Calculations on the reaction Si2H6(g) → SiH3* + SiH3* (dissociative adsorption; SiH3 goes to the N atom and SiH3 to the Al atom) at two bonded surface atoms (bare Al and bare N) on clean AlN(11-20) (1.07 nm² cell) with r2SCAN+rVV10 yield a length of the new Si-N bond in the product of 1.71 Å and a length of the new Si-Al bond in the product of 2.53 Å.